Computed values

| formula | symmetry | system | functional | remark | result |
|---|---|---|---|---|---|
| Si2CN4 | Aea2 | interstitial B, with the pure elements as reservoirs | r²SCAN with HSE06 band edges | a lower state may be missing; not checked against measurements | midgap formation energy 2.39 eV; most stable charge state with the Fermi level at midgap 1 e |
| amorphous phase of In-Ga-Zn-O with 4:1:1 cation stoichiometry | - | 11 O atoms (those within 4 Å of the defect) at an O vacancy holding one H (charge +1; as H on metal; the missing O was bonded to 2 In and 1 Ga; nearest metals Ga at 1.7 Å, In at 2.4 Å, In at 2.6 Å, In at 3.3 Å and In at 3.6 Å) | r2SCAN | not checked against measurements; a learned potential made the glass; without the cell's charged background, about 0.2 eV higher per unit of positive charge | average defect-induced change in the initial-state O 1s binding energy of the same atoms 0.10 eV |
| one Cl atom replacing one O atom in amorphous Ga-Zn oxide (Ga:Zn atomic ratio 1:2) | - | at an O site with original bond lengths of 1.86 and 1.88 Å (Ga–O) and 1.96 Å (Zn–O) | DD-PBE0 | a learned potential made the glass; not checked against measurements; one site in one model; includes a lasting rearrangement of the glass | ΔE for filling V_O with ½Cl2 (q = 0 → +1, EF = E_CBM, negative if favorable) -1.32 eV; ΔE for filling V_O with ½Cl2 (q = +2 → +1, EF = E_CBM, negative if favorable) -3.42 eV |
| In-Zn-O in the amorphous phase (In:Zn at. ratio 1:5) | - | O atom (bonded to 4 Zn; 2.61 Å from the defect) at an O vacancy with one H 2.6 Å away (charge +1; as H on metal; the missing O was bonded to 1 In and 3 Zn; the metals nearest to the vacant site are Zn at 2.4 Å, Zn at 2.6 Å, Zn at 2.7 Å, In at 2.9 Å and Zn at 3.1 Å) | LAK on r²SCAN geometries | such values missed their lab check; a learned potential made the glass; includes a lasting rearrangement of the glass | ¹⁷O NMR quadrupolar coupling parameter C_Q -2.46 MHz |
| bare rutile TiO2(110) | - | ordered monolayer of the phosphonic acid C11H26NO3P (R-PO(OH)2 → RPO3H* + H*, R = 11-aminoundecyl, H* on a surface anion) | optB88-vdW on rev-vdW-DF2 geometries | this kind of calculation missed its lab check; sensitive to the slab's thickness; at one density or more, not every molecule is bonded to the surface; at one density or more, protons moved, so the layer isn't quite the equation's product | surface coverage that minimizes the energy per molecule (out of 2.61, 3.49 and 5.23) 2.61 molecules/nm² |
| hexagonal WC (tungsten monocarbide) | P-6m2 | interstitial tantalum (Ta_i) diffusion | r2SCAN | not checked against measurements; a lower path may be missing | activation energy for migration in three dimensions 3.74 eV; solution energy at the highest saddle point, relative to bulk Ta 15.07 eV; interstitial migration energy Em along a path that never takes a substitutional site 2.97 eV |
| subsurface oxygen occupying an interstitial position in Al-terminated NiAl(100) | - | 1.5 oxygen atoms per nm², in the most stable of the sites lying 2.15 to 4.3 Å under the surface | rev-vdW-DF2 | this method missed its lab check on pure metals; the clean slab may be magnetic | E_abs(O) relative to gas-phase H2O minus H2 (negative = energetically favorable) 1.14 eV |
| reaction Al(acac)Cl* → AlCl* + acac* on Al/Cu-terminated θ-CuAl2(101) | - | acac: acetylacetonate | optB88-vdW//rev-vdW-DF2 | this method puts whole depositions too far uphill | surface reaction energy ΔE, each adsorbate in its own cell 0.88 eV |
| amorphous InGaZnO4 | - | O atom (bonded to 4 In; 3.67 Å from the defect) at an O vacancy with one H 4.1 Å away (charge -1; as H on metal; the missing O was bonded to 2 Ga and 1 Zn; the metals nearest to the vacant site are In at 2.0 Å, In at 2.1 Å, In at 2.4 Å, Ga at 2.8 Å and Ga at 3.5 Å) | HSE06 on r²SCAN geometries | such values missed their lab check; a learned potential made the glass; it may ionize in a larger cell; metals trap two of the electrons, and in HSE06 such forms are almost never as stable as charge +1 | ¹⁷O NMR quadrupolar coupling parameter C_Q -1.19 MHz |
| wurtzite AlN | P63mc | Sc on Al's site next to interstitial N, charge -3, Cs symmetry | PBEsol at r²SCAN's lattice | - | mean N–Al distance over 3 neighbors of the defect N atom in a 72-site cell with one k-point 1.952 Å |
| hexagonal gallium mononitride | - | oxygen–manganese defect pair (O_N–Mn_Ga), charge 0, spin 5/2, about Cs symmetry, nucleus: O with 3 Ga at 1.97 to 1.98 Å and 1 Mn at 2.16 Å, part of the defect, 2.16 Å from the atom with the most spin | r²SCAN on HSE06 geometries | in a test radical the isotropic part was over 25% off the all-electron value | Fermi contact hyperfine coupling a_iso of ¹⁷O -9.41 MHz; electron–nuclear dipolar coupling constant T for ¹⁷O (A∥ = A_iso + 2T) -0.95 MHz |
| cubic BN (boron nitride) | F-43m | sulfur–oxygen defect pair (S_N–O_N), charge +1, spin 1/2, about Cs symmetry, nucleus: O with 3 B at 1.54 to 1.55 Å, part of the defect, 2.11 Å from the atom with the most spin | HSE06 | this charge is never the stable one | spin-up minus spin-down p occupation in the atom's PAW sphere 0.043 electrons |
| rhombohedral perovskite lanthanum aluminium oxide | - | hydrogen–magnesium defect pair (H_i–Mg_Al), charge 0, C1 symmetry, local vibrational mode: the 2nd highest of 4, a bend or wag of H across its bond to O | r2SCAN | may depend on the cell's size and k-points | harmonic frequency shift on replacing the defect's hydrogen with deuterium -354.3 cm-1; harmonic isotopic frequency ratio ω_H/ωD (D substituted for the H atom of the defect) 1.377 |
| a 2-atom Bi cluster on Mo(110), with half a layer of O in threefold hollows (2×1) | - | lowest form found, unreacted with the surface | r²SCAN+rVV10 | this method missed its lab check | binding energy per atom relative to isolated adatoms (positive = bound) -0.03 eV; energy required to detach a single atom from the cluster onto the bare surface as an isolated adatom -0.06 eV; mean adsorption energy per atom relative to free atoms (positive = exothermic) 2.88 eV |
| IrCl(CO)3 on the Si-terminated IrSi(011) surface (axes b < a < c) with a precoverage of 10.2 H per nm² | - | slab cell with a surface area of 1.57 nm² | rev-vdW-DF2 | this method missed its lab check on clean surfaces; the layer rearranges into a higher form than its reference, and a lower one may exist; an adsorbed state may be short-lived; it may split as it lands | weakening of adsorption relative to the clean surface (positive if weaker) 0.83 eV |
| near-interfacial oxygen vacancy in the Al2O3/GaN(0001) system | - | a-Al2O3/GaN(0001) Ga-face, interface 1, 2.7 Å into the a-Al2O3 | r2SCAN | one site in one model; one charge is only metastable; includes a wider rearrangement of the stack; a nearby site is lower; a lower state of another sort isn't counted; a lower structure may be missing; the same calculation in HSE06 missed its lab check | ε(+2/0) − E_VBM, GaN 2.86 eV |